monoclinic hafnium dioxide, substitutional niobium on the hafnium site complexed with substitutional indium on the hafnium site, spin-1/2 center with charge +1 and roughly C1 symmetry | DD-PBE0 on HSE06 geometries | total net spin on hafnium atoms: -0.03 electrons | total net spin on indium atoms: 0.00 electrons | total net spin on niobium atoms: 0.00 electrons | total net spin on oxygen atoms: 1.03 electrons
ordered Hf0.5Zr0.5O2 [Pc], substitutional titanium on the hafnium site complexed with substitutional nitrogen on the oxygen site, ferroelectric orthorhombic phase with alternating (001) planes of Hf and Zr, q = 0, S = 1/2, at the O site neighboring 2 Hf and 1 Zr at 2.11 Å on average, near-C1 symmetry | r²SCAN on HSE06 geometries (remark: this charge is never the stable one) | total net spin on hafnium atoms: 0.00 electrons | total net spin on nitrogen atoms: 0.82 electrons | total net spin on oxygen atoms: 0.21 electrons | total net spin on titanium atoms: -0.02 electrons | total net spin on zirconium atoms: -0.01 electrons